transition-state theory on ωB97M-V//PBE0-D3(BJ) gives the gas-phase reaction Al(acac)3 + HF → AlF(acac)2 + Hacac (acac: acetylacetonato) (remark: not checked against measurements; the barrier from the reactants' complex may be much higher) a log10(k′/s⁻¹), with k′ the pseudo-first-order rate constant at 100 Pa co-reactant and 200 °C of -8.7, a log10(k′/s⁻¹), with k′ the pseudo-first-order rate constant at 100 Pa co-reactant and 300 °C of -6.6 and a log10(k′/s⁻¹), with k′ the pseudo-first-order rate constant at 100 Pa co-reactant and 400 °C of -5.2.
transition-state theory on ωB97M-V//PBE0-D3(BJ) gives the gas-phase reaction Nb(NMe2)5 + HF → NbF(NMe2)4 + HNMe2 (remark: not checked against measurements; the reactants first form a complex; the barrier from the reactants' complex may be much higher) a log10(k′/s⁻¹), with k′ the pseudo-first-order rate constant at 100 Pa co-reactant and 300 °C of 6.7 and a log10(k′/s⁻¹), with k′ the pseudo-first-order rate constant at 100 Pa co-reactant and 400 °C of 6.1.
transition-state theory on CCSD(T)//PBE0-D3(BJ) predicts that the gas-phase reaction MoEt6 + NH3 → MoEt5(NH2) + C2H6 (remark: not checked against measurements; the barrier from the reactants' complex may be much higher) has a log10(k′/s⁻¹), with k′ the pseudo-first-order rate constant at 100 Pa co-reactant and 200 °C of -8.8, a log10(k′/s⁻¹), with k′ the pseudo-first-order rate constant at 100 Pa co-reactant and 300 °C of -6.8 and a log10(k′/s⁻¹), with k′ the pseudo-first-order rate constant at 100 Pa co-reactant and 400 °C of -5.4.
transition-state theory on ωB97M(2)//PBE0-D3(BJ) predicts that the gas-phase reaction SiHMe(OEt)2 + H2O → SiHMe(OH)(OEt) + EtOH (remark: not checked against measurements; the barrier from the reactants' complex may be much higher) has a log10(k′/s⁻¹), with k′ the pseudo-first-order rate constant at 100 Pa co-reactant and 200 °C of -9.0, a log10(k′/s⁻¹), with k′ the pseudo-first-order rate constant at 100 Pa co-reactant and 300 °C of -7.2 and a log10(k′/s⁻¹), with k′ the pseudo-first-order rate constant at 100 Pa co-reactant and 400 °C of -5.8.
transition-state theory on r²SCAN-D4//PBE0-D3(BJ) gives the gas-phase reaction AlH3 + H2O → AlH2(OH) + H2 (remark: not checked against measurements; the reactants first form a complex; the barrier from the reactants' complex may be much higher) a log10(k′/s⁻¹), with k′ the pseudo-first-order rate constant at 100 Pa co-reactant and 400 °C of 6.8.
transition-state theory on ωB97M(2)//PBE0-D3(BJ) gives the gas-phase reaction MoCp(allyl)(CO)2 + NH3 → MoCp(NH2)(CO)2 + propene (remark: not checked against measurements; the barrier from the reactants' complex may be much higher) a log10(k′/s⁻¹), with k′ the pseudo-first-order rate constant at 100 Pa co-reactant and 200 °C of -12.1, a log10(k′/s⁻¹), with k′ the pseudo-first-order rate constant at 100 Pa co-reactant and 300 °C of -9.5 and a log10(k′/s⁻¹), with k′ the pseudo-first-order rate constant at 100 Pa co-reactant and 400 °C of -7.7.
transition-state theory on CCSD(T)//PBE0-D3(BJ) gives the gas-phase reaction MoCpEt(CO)3 + SiH4 → MoCpH(CO)3 + SiH3Et (remark: not checked against measurements; oxidative addition wasn't searched) a log10(k′/s⁻¹), with k′ the pseudo-first-order rate constant at 100 Pa co-reactant and 200 °C of -28.0, a log10(k′/s⁻¹), with k′ the pseudo-first-order rate constant at 100 Pa co-reactant and 300 °C of -22.6 and a log10(k′/s⁻¹), with k′ the pseudo-first-order rate constant at 100 Pa co-reactant and 400 °C of -18.8.
transition-state theory on ωB97M(2)//PBE0-D3(BJ) gives the gas-phase reaction Mo(OMe)6 + H2O → Mo(OH)(OMe)5 + MeOH (remark: not checked against measurements; the barrier from the reactants' complex may be much higher) a log10(k′/s⁻¹), with k′ the pseudo-first-order rate constant at 100 Pa co-reactant and 200 °C of -5.6, a log10(k′/s⁻¹), with k′ the pseudo-first-order rate constant at 100 Pa co-reactant and 300 °C of -4.3 and a log10(k′/s⁻¹), with k′ the pseudo-first-order rate constant at 100 Pa co-reactant and 400 °C of -3.4.
transition-state theory on PBE0-D3(BJ) gives the gas-phase reaction SiMe2Cl2 + H2O → SiMe2Cl(OH) + HCl (remark: not checked against measurements; the barrier from the reactants' complex may be much higher) a log10(k′/s⁻¹), with k′ the pseudo-first-order rate constant at 100 Pa co-reactant and 200 °C of -4.6, a log10(k′/s⁻¹), with k′ the pseudo-first-order rate constant at 100 Pa co-reactant and 300 °C of -3.4 and a log10(k′/s⁻¹), with k′ the pseudo-first-order rate constant at 100 Pa co-reactant and 400 °C of -2.5.
transition-state theory on r²SCAN-D4//PBE0-D3(BJ) predicts that the gas-phase reaction W(OiPr)6 + H2O → W(OH)(OiPr)5 + iPrOH (remark: not checked against measurements; the barrier from the reactants' complex may be much higher) has a log10(k′/s⁻¹), with k′ the pseudo-first-order rate constant at 100 Pa co-reactant and 200 °C of -7.4, a log10(k′/s⁻¹), with k′ the pseudo-first-order rate constant at 100 Pa co-reactant and 300 °C of -5.7 and a log10(k′/s⁻¹), with k′ the pseudo-first-order rate constant at 100 Pa co-reactant and 400 °C of -4.6.
transition-state theory on ωB97M-V//PBE0-D3(BJ) gives the gas-phase reaction InEt3 + NH3 → InEt2(NH2) + C2H6 (remark: not checked against measurements; the barrier from the reactants' complex may be much higher) a log10(k′/s⁻¹), with k′ the pseudo-first-order rate constant at 100 Pa co-reactant and 200 °C of -5.1, a log10(k′/s⁻¹), with k′ the pseudo-first-order rate constant at 100 Pa co-reactant and 300 °C of -3.7 and a log10(k′/s⁻¹), with k′ the pseudo-first-order rate constant at 100 Pa co-reactant and 400 °C of -2.8.
transition-state theory on ωB97M-V//PBE0-D3(BJ) gives the gas-phase reaction GeH4 + H2S → GeH3(SH) + H2 (remark: not checked against measurements; the barrier from the reactants' complex may be much higher) a log10(k′/s⁻¹), with k′ the pseudo-first-order rate constant at 100 Pa co-reactant and 200 °C of -21.3, a log10(k′/s⁻¹), with k′ the pseudo-first-order rate constant at 100 Pa co-reactant and 300 °C of -16.8 and a log10(k′/s⁻¹), with k′ the pseudo-first-order rate constant at 100 Pa co-reactant and 400 °C of -13.6.
transition-state theory on PBE0-D3(BJ) predicts that the gas-phase reaction AlHMe2 + H2O → AlMe2(OH) + H2 (remark: not checked against measurements; the reactants first form a complex; the barrier from the reactants' complex may be much higher) has a log10(k′/s⁻¹), with k′ the pseudo-first-order rate constant at 100 Pa co-reactant and 200 °C of 6.0, a log10(k′/s⁻¹), with k′ the pseudo-first-order rate constant at 100 Pa co-reactant and 300 °C of 5.4 and a log10(k′/s⁻¹), with k′ the pseudo-first-order rate constant at 100 Pa co-reactant and 400 °C of 5.0.
transition-state theory on CCSD(T)//PBE0-D3(BJ) gives the gas-phase reaction CoCp(CO)2 + HF → CoF(CO)2 + CpH (remark: not checked against measurements; the saddle lies below the separated products; a ground state's spin is unsure; a large T1 diagnostic; the products need a change of spin; the barrier from the reactants' complex may be much higher) a log10(k′/s⁻¹), with k′ the pseudo-first-order rate constant at 100 Pa co-reactant and 200 °C of -15.0, a log10(k′/s⁻¹), with k′ the pseudo-first-order rate constant at 100 Pa co-reactant and 300 °C of -11.9 and a log10(k′/s⁻¹), with k′ the pseudo-first-order rate constant at 100 Pa co-reactant and 400 °C of -9.7.
transition-state theory on ωB97M-V//PBE0-D3(BJ) gives the gas-phase reaction GaH3 + NH3 → GaH2(NH2) + H2 (remark: not checked against measurements; the barrier from the reactants' complex may be much higher) a log10(k′/s⁻¹), with k′ the pseudo-first-order rate constant at 100 Pa co-reactant and 200 °C of -4.3, a log10(k′/s⁻¹), with k′ the pseudo-first-order rate constant at 100 Pa co-reactant and 300 °C of -2.9 and a log10(k′/s⁻¹), with k′ the pseudo-first-order rate constant at 100 Pa co-reactant and 400 °C of -1.9.